Simulation summary

## AgCuAl₂Se₄ (Amm2, #38)
DFT (PBEsol) results
remark: doubtful
⟨ε_∞⟩: 8.210
static refractive index n(0) averaged over directions: 2.865

## rock-salt SrTe (Fm-3m)
DFT (PBEsol) results
⟨ε_∞⟩: 6.235
static refractive index n(0) averaged over directions: 2.497
optical birefringence (extraordinary minus ordinary): 0.000
expt.: refractive index = 2.41 (at 589 nm)

## Sc₃NO₃ (P2₁/m, #11)
HLE16 results
⟨ε_∞⟩: 5.814
static refractive index n(0) averaged over directions: 2.411

## CaPbMo2O8 (I-4)
DFT (PBEsol) results
⟨ε_∞⟩: 4.824
static refractive index n(0) averaged over directions: 2.196
optical birefringence (extraordinary minus ordinary): -0.056

## KNaLiRhH₆ (F4̄3m, #216)
DFT (PBEsol) results
⟨ε_∞⟩: 4.146
static refractive index n(0) averaged over directions: 2.036
optical birefringence (extraordinary minus ordinary): 0.000

## Bi6MoO12 (R-3)
DFT (PBEsol) results
⟨ε_∞⟩: 7.935
static refractive index n(0) averaged over directions: 2.817

## Al₂GaB₃N₆ (P31m, #157)
DFT (PBEsol) results
⟨ε_∞⟩: 5.118
static refractive index n(0) averaged over directions: 2.262
optical birefringence (extraordinary minus ordinary): 0.030

## FrRbK₂BrCl₃ (Pm, #6)
DFT (PBEsol) results
⟨ε_∞⟩: 2.526
static refractive index n(0) averaged over directions: 1.589

## CsUO₃Br (P2₁/m, #11)
DFT (PBEsol) results
⟨ε_∞⟩: 3.858
static refractive index n(0) averaged over directions: 1.964

## BeCd₂HgTe₄ (I4̄2m, #121)
DFT (PBEsol) results
remark: doubtful
⟨ε_∞⟩: 10.15
static refractive index n(0) averaged over directions: 3.186

## Ca₄PdN₂ (Cmcm, #63)
DFT (PBEsol) results
remark: doubtful
⟨ε_∞⟩: 14.01
static refractive index n(0) averaged over directions: 3.743

## Rb₃RhCl₂F₄ (C2/m, #12)
DFT (PBEsol) results
⟨ε_∞⟩: 2.397
static refractive index n(0) averaged over directions: 1.548